Sc6Ni5Cu in Cmmm, no. 65; r2SCAN; formation energy: -0.43 eV per atom